Computed values

the reaction SiF2(CH3)2* → SiF2CH3* + CH3* on Ru(0001) by rev-vdW-DF2 (remark: this method missed its lab check) => forward activation barrier from the adsorbed reactant 0.79 eV, ETS relative to the gas-phase reactant 0.39 eV
single gas-phase pair of neutral W and Pt atoms, lowest state identified, spin-unrestricted SCF by scalar-relativistic ωB97M-V (remark: unlike r2SCAN's) => net number of unpaired electrons at 0.6 Å 0.00, net number of unpaired electrons at 1.4 Å 2
the gas-phase reaction HfCl4(thf) → HfCl4 + THF, thf: tetrahydrofuran by PBE0-D3(BJ) (remark: not checked against measurements) => reaction enthalpy for bond cleavage at 298 K 83.2 kJ mol⁻¹, ΔS(298 K, 1 bar) for the reaction 159 J/(mol K)
dissociative electron attachment to gas-phase HOCl yielding OH⁻ + Cl by CCSD(T)//ωB97X-D3(BJ) (remark: not checked against measurements) => 0 K thermochemical limit for the reaction 0.52 eV
electron-impact ion-pair formation from gas-phase CuI₂ giving CuI⁺ and I⁻ by r2SCAN-D4//ωB97X-D3(BJ) (remark: not checked against measurements; the double hybrid and the other functionals disagree) => 0 K thermochemical limit for the reaction 8.10 eV
the reaction Al(CH3O)I2* → AlI2* + CH3O* on Al-terminated Al3Ta(110) by rev-vdW-DF2 (remark: this method missed its lab check; a stray imaginary mode, so a lower structure may lie near) => forward activation barrier from the adsorbed reactant 0.91 eV, ETS relative to the gas-phase reactant -2.17 eV
the third transition state in the aqueous cleavage of the Si-O bond of Si-OH at a corner of the cage Si4O6, whose other corners bear H (a cluster model of SiO2) by HF, 3 further explicit waters, etchant at 1 mol/L, associative path; at this point: Si-O forms by B3LYP-D4/C-PCM => silicon–oxygen separation along the bond to the leaving group 1.831 Å, imaginary frequency magnitude 78 cm^-1, length of the forming Si–O bond 2.951 Å, angle between the forming bond and the leaving-group bond 81 °
aqueous conversion of [Au(C6H4N3)(H2O)] (linear, singlet, ligand bound by 1 ring N) to [Au(C6H5N3)(OH)] (linear, singlet, ligand bound by 1 ring N, protonated at ring N), balanced by liquid water; ligand, in any protonation state: benzotriazole by ωB97M-V/SMD//B3LYP-D4 with no outer waters (remark: not checked against measurements) => standard Gibbs energy change (ΔG°, 25 °C) 3.2 kJ mol⁻¹